DFT results

Compound & Space group & Case & Method & Remark & Result \\
\hline
C & #227 & Sn-vacancy complex (Sn_C–V_C), in the lowest-lying minimum on its diffusion path & HSE & depends on the cell's size; the same calculation in r2SCAN missed its lab check & lowest principal elastic dipole moment at charge -2 and EF = Ev (positive sign: defect expands the lattice) 2.1 eV; P2 (principal elastic dipole components ordered P1 ≤ P2 ≤ P3, positive = expansive), q = -2, EF = E_VBM 48.9 eV; P_max(q = -2, EF = E_VBM), largest eigenvalue of the elastic dipole tensor (positive = expansion) 48.9 eV \\
bixbyite In2O3 & Ia-3 & vanadium (V, which isn't a vacancy) on In's site, in its lowest form at each charge & HSE & not checked against measurements & lowest principal elastic dipole moment at charge +2 and EF = Ev (positive sign: defect expands the lattice) -7.6 eV; P2 (principal elastic dipole components ordered P1 ≤ P2 ≤ P3, positive = expansive), q = +2, EF = E_VBM -7.4 eV; P_max(q = +2, EF = E_VBM), largest eigenvalue of the elastic dipole tensor (positive = expansion) -3.3 eV \\
wurtzite BeO & #186 & Be vacancy, energetically preferred configuration in each charge state & HSEsol & not checked against measurements & lowest principal elastic dipole moment at charge -1 and EF = Ev (positive sign: defect expands the lattice) -4.4 eV; P2 (principal elastic dipole components ordered P1 ≤ P2 ≤ P3, positive = expansive), q = -1, EF = E_VBM 8.9 eV; P_max(q = -1, EF = E_VBM), largest eigenvalue of the elastic dipole tensor (positive = expansion) 8.9 eV \\
monoclinic HfO2 & #14 & oxygen divacancy (V_O–V_O), energetically preferred configuration in each charge state & r²SCAN & not checked against measurements & minimum principal component of the elastic dipole tensor for q = 0 (positive = expansive) -4.9 eV; intermediate principal elastic dipole component, charge 0 (sign convention: positive = expansive) -1.7 eV; largest eigenvalue of the defect force-dipole tensor at charge 0 (positive when the defect expands the lattice) -1.1 eV \\
diamond cubic Si & Fd-3m & interstitial N, in its lowest form at each charge & r²SCAN & - & lowest principal elastic dipole moment at charge -1 and EF = Ev (positive sign: defect expands the lattice) 0.3 eV; P2 (principal elastic dipole components ordered P1 ≤ P2 ≤ P3, positive = expansive), q = -1, EF = E_VBM 0.4 eV; P_max(q = -1, EF = E_VBM), largest eigenvalue of the elastic dipole tensor (positive = expansion) 17.9 eV \\
wurtzite AlN & #186 & C–Ge complex (C_N–Ge_Al), energetically preferred configuration in each charge state & HSE & not checked against measurements & lowest principal elastic dipole moment at charge +1 and EF = Ev (positive sign: defect expands the lattice) 2.9 eV; P2 (principal elastic dipole components ordered P1 ≤ P2 ≤ P3, positive = expansive), q = +1, EF = E_VBM 4.0 eV; P_max(q = +1, EF = E_VBM), largest eigenvalue of the elastic dipole tensor (positive = expansion) 9.3 eV \\
anatase TiO2 & #141 & Cr-on-Ti substitution, energetically preferred configuration in each charge state & r²SCAN & the supercell may bias an open shell's anisotropy; not checked against measurements & lowest principal elastic dipole moment at charge -1 and EF = Ev (positive sign: defect expands the lattice) -2.9 eV; P2 (principal elastic dipole components ordered P1 ≤ P2 ≤ P3, positive = expansive), q = -1, EF = E_VBM 1.9 eV; P_max(q = -1, EF = E_VBM), largest eigenvalue of the elastic dipole tensor (positive = expansion) 1.9 eV \\
θ-TaN & #187 & C-on-N substitution & r²SCAN & a doubtful electronic state; not checked against measurements & minimum principal component of the elastic dipole tensor (positive = expansive) 1.8 eV; second-largest principal component of the elastic dipole tensor (positive if the defect expands the lattice) 4.3 eV; largest eigenvalue of the defect force-dipole tensor (positive when the defect expands the lattice) 4.3 eV \\
Al & #225 & Cu-vacancy complex (Cu_Al–V_Al), in the lowest-lying minimum on its diffusion path & r²SCAN & a rival form or path lies close; the same calculation in PBEsol missed its lab check & minimum principal component of the elastic dipole tensor (positive = expansive) -6.8 eV; second-largest principal component of the elastic dipole tensor (positive if the defect expands the lattice) -5.3 eV; largest eigenvalue of the defect force-dipole tensor (positive when the defect expands the lattice) -4.9 eV \\
zinc-blende GaP & F-43m & O on P's site next to Si on Ga's site, in its lowest form at each charge & HSE & not checked against measurements & minimum principal component of the elastic dipole tensor for q = 0 (positive = expansive) -16.5 eV; intermediate principal elastic dipole component, charge 0 (sign convention: positive = expansive) -13.2 eV; largest eigenvalue of the defect force-dipole tensor at charge 0 (positive when the defect expands the lattice) 0.8 eV \\
alpha-Al2O3 & #167 & Hf-on-Al substitution, energetically preferred configuration in each charge state & DD-r²SCAN & not checked against measurements & lowest principal elastic dipole moment at charge +1 and EF = Ev (positive sign: defect expands the lattice) 16.2 eV; P2 (principal elastic dipole components ordered P1 ≤ P2 ≤ P3, positive = expansive), q = +1, EF = E_VBM 16.2 eV; P_max(q = +1, EF = E_VBM), largest eigenvalue of the elastic dipole tensor (positive = expansion) 20.3 eV \\
4H-SiC & #186 & Zn at an interstitial site, in the lowest-lying minimum on its diffusion path & HSE & a rival form or path lies close; not checked against measurements & minimum principal component of the elastic dipole tensor for q = 0 (positive = expansive) 17.9 eV; intermediate principal elastic dipole component, charge 0 (sign convention: positive = expansive) 19.3 eV; largest eigenvalue of the defect force-dipole tensor at charge 0 (positive when the defect expands the lattice) 29.4 eV \\
InGaZnO4 & #10 & Hf–Li complex (Hf_In–Li_Zn), ordered cation arrangement, most stable geometry at each charge q & HSEsol & the supercell may bias an open shell's anisotropy; not checked against measurements & lowest principal elastic dipole moment at charge +1 and EF = Ev (positive sign: defect expands the lattice) -3.2 eV; P2 (principal elastic dipole components ordered P1 ≤ P2 ≤ P3, positive = expansive), q = +1, EF = E_VBM -1.0 eV; P_max(q = +1, EF = E_VBM), largest eigenvalue of the elastic dipole tensor (positive = expansion) -0.2 eV \\
quartz (SiO2) & #154 & Al-on-Si substitution, energetically preferred configuration in each charge state & r²SCAN & the supercell may bias an open shell's anisotropy; not checked against measurements & lowest principal elastic dipole moment at charge +1 and EF = Ev (positive sign: defect expands the lattice) 0.6 eV; P2 (principal elastic dipole components ordered P1 ≤ P2 ≤ P3, positive = expansive), q = +1, EF = E_VBM 2.2 eV; P_max(q = +1, EF = E_VBM), largest eigenvalue of the elastic dipole tensor (positive = expansion) 4.0 eV \\
wurtzite ZnO & #186 & Ag at an interstitial site, in the lowest-lying minimum on its diffusion path & GGA-PBEsol & a rival form or path lies close; not checked against measurements & lowest principal elastic dipole moment at charge +1 and EF = Ev (positive sign: defect expands the lattice) 16.6 eV; P2 (principal elastic dipole components ordered P1 ≤ P2 ≤ P3, positive = expansive), q = +1, EF = E_VBM 16.9 eV; P_max(q = +1, EF = E_VBM), largest eigenvalue of the elastic dipole tensor (positive = expansion) 18.3 eV \\
HfZrO4 & #7 & Zn at an interstitial site, ordered alloy, lowest-energy configuration along the migration path & HSE & a rival form or path lies close; not checked against measurements & lowest principal elastic dipole moment at charge +2 and EF = Ev (positive sign: defect expands the lattice) 12.2 eV; P2 (principal elastic dipole components ordered P1 ≤ P2 ≤ P3, positive = expansive), q = +2, EF = E_VBM 15.1 eV; P_max(q = +2, EF = E_VBM), largest eigenvalue of the elastic dipole tensor (positive = expansion) 27.6 eV \\
monoclinic Ga2O3 & - & Mn-on-Ga substitution, energetically preferred configuration in each charge state & DD-r²SCAN & the supercell may bias an open shell's anisotropy; not checked against measurements & minimum principal component of the elastic dipole tensor for q = 0 (positive = expansive) -0.2 eV; intermediate principal elastic dipole component, charge 0 (sign convention: positive = expansive) 1.1 eV; largest eigenvalue of the defect force-dipole tensor at charge 0 (positive when the defect expands the lattice) 5.3 eV \\
C54 TiSi2 & Fddd & Au on Ti's site & r²SCAN & not checked against measurements & minimum principal component of the elastic dipole tensor (positive = expansive) 0.4 eV; second-largest principal component of the elastic dipole tensor (positive if the defect expands the lattice) 2.6 eV; largest eigenvalue of the defect force-dipole tensor (positive when the defect expands the lattice) 6.8 eV \\
zinc blende SiGe & - & Au at an interstitial site, ordered alloy, lowest-energy configuration along the migration path & r²SCAN & a rival form or path lies close; not checked against measurements & lowest principal elastic dipole moment at charge -1 and EF = Ev (positive sign: defect expands the lattice) 6.2 eV; P2 (principal elastic dipole components ordered P1 ≤ P2 ≤ P3, positive = expansive), q = -1, EF = E_VBM 6.2 eV; P_max(q = -1, EF = E_VBM), largest eigenvalue of the elastic dipole tensor (positive = expansion) 16.7 eV \\
Cu & #225 & Mg-vacancy complex (Mg_Cu–V_Cu), in the lowest-lying minimum on its diffusion path & RPBE & the same calculation in PBEsol missed its lab check & minimum principal component of the elastic dipole tensor (positive = expansive) -0.4 eV; second-largest principal component of the elastic dipole tensor (positive if the defect expands the lattice) 2.0 eV; largest eigenvalue of the defect force-dipole tensor (positive when the defect expands the lattice) 2.9 eV \\
alpha-Ti & - & H at an interstitial site, in the lowest-lying minimum on its diffusion path & RPBE & a rival form or path lies close; the same calculation in PBEsol missed its lab check & minimum principal component of the elastic dipole tensor (positive = expansive) 1.0 eV; second-largest principal component of the elastic dipole tensor (positive if the defect expands the lattice) 1.0 eV; largest eigenvalue of the defect force-dipole tensor (positive when the defect expands the lattice) 1.3 eV \\
cubic Y2O3 & - & Si–vacancy complex (Si_Y–V_O), energetically preferred configuration in each charge state & HSE & the supercell may bias an open shell's anisotropy; not checked against measurements & lowest principal elastic dipole moment at charge +2 and EF = Ev (positive sign: defect expands the lattice) -14.4 eV; P2 (principal elastic dipole components ordered P1 ≤ P2 ≤ P3, positive = expansive), q = +2, EF = E_VBM -11.9 eV; P_max(q = +2, EF = E_VBM), largest eigenvalue of the elastic dipole tensor (positive = expansion) -8.0 eV \\
β-Si3N4 & #176 & H at an interstitial site, energetically preferred configuration in each charge state & HSE & not checked against measurements & lowest principal elastic dipole moment at charge +1 and EF = Ev (positive sign: defect expands the lattice) 1.6 eV; P2 (principal elastic dipole components ordered P1 ≤ P2 ≤ P3, positive = expansive), q = +1, EF = E_VBM 4.0 eV; P_max(q = +1, EF = E_VBM), largest eigenvalue of the elastic dipole tensor (positive = expansion) 4.0 eV \\
rock salt MgO & - & Cl–vacancy complex (Cl_O–V_O), in the lowest-lying minimum on its diffusion path & GGA-PBEsol & a rival form or path lies close; not checked against measurements & lowest principal elastic dipole moment at charge +3 and EF = Ev (positive sign: defect expands the lattice) 22.0 eV; P2 (principal elastic dipole components ordered P1 ≤ P2 ≤ P3, positive = expansive), q = +3, EF = E_VBM 22.6 eV; P_max(q = +3, EF = E_VBM), largest eigenvalue of the elastic dipole tensor (positive = expansion) 25.6 eV \\